a-InGaZnO4 (6.9 OH/nm²), reacted hexafluoroacetylacetone (enol) (split into C5HF6O2 (on Ga) and H (on O)), adsorption density 0.86 nm⁻²; r²SCAN on r²SCAN+rVV10 geometries (remark: one small patch, and a learned potential made the glass; the surface is metastable, as it has a lower form; other products may be lower); E_vac(with adsorbate) − E_vac(without adsorbate): 0.11 eV
quartz (SiO2) in P3221, no. 154, V(Si), charge -3, spin 1/2, about C1 symmetry, nucleus: Si with 4 O at 1.61 to 1.64 Å, 1.61 Å from the atom with the most spin; HSE06 (remark: HSE06, which gave the structure, may spread the hole too far; the isotropic part lacks core polarization); isotropic hyperfine interaction with the ²⁹Si nucleus: 37.6 MHz; anisotropic HF interaction constant b for ²⁹Si (defined by A∥ = a + 2b): -1.80 MHz